Simulation summary

Si, defect pair of a substitutional germanium atom and the hydrogen interstitial, net spin moment: 1 μB for charge 0, 0 μB for charge -1, metastable defect configuration for charge 0 by r2SCAN meta-GGA (remark: one charge is never the lowest (negative U); such values missed their lab check) → emission linewidth at 0 K for electron capture by the 0 charge state 0.11 eV, emission linewidth at 0 K for hole capture by the -1 charge state 0.09 eV